Within r²SCAN, LaSeF (space group P63/mmc) is found to have a shear modulus μ of 45 GPa and a modulus of elasticity of 115 GPa.

Cu2CdGeTe3Se (space group Cm) was studied in r2SCAN+rVV10, where its shear modulus μ equals 23 GPa and its modulus of elasticity equals 61 GPa.